theta-Al2O3, vacancy-hafnium pair (V_Al–Hf_Al), charge 0, spin 1, on the Al site with 4 O at a mean 1.77 Å and the Al site with 4 O at a mean 1.77 Å, about Cs symmetry, nucleus: O with 3 Al at 1.77 to 1.89 Å, 2.49 Å from the atom with the most spin, mean of 2 alike by PBEsol on HSE06 geometries (remark: the ground state is unsure) -> isotropic ¹⁷O hyperfine coupling a -9.10 MHz, axial ¹⁷O hyperfine coupling b (A∥ = a + 2b) -11.4 MHz, quadrupole coupling eQVzz/h of ¹⁷O 1.01 MHz, net spin on the atom (in its Voronoi cell) 0.139 electrons
monoclinic HfO2 (P21/c, no. 14), tin-silicon pair (Sn_Hf–Si_Hf), charge +1, spin 1/2, about C1 symmetry, nucleus: O with 1 O at 2.14 Å and 3 Hf at 2.14 to 2.18 Å, with the most spin by HSE06 -> isotropic ¹⁷O hyperfine coupling a -78.5 MHz, axial ¹⁷O hyperfine coupling b (A∥ = a + 2b) -97.8 MHz, quadrupole coupling eQVzz/h of ¹⁷O -8.95 MHz, field-gradient asymmetry η 0.10, net spin on the atom (in its Voronoi cell) 0.605 electrons, net s spin on the atom (in its PAW sphere) 0.014 electrons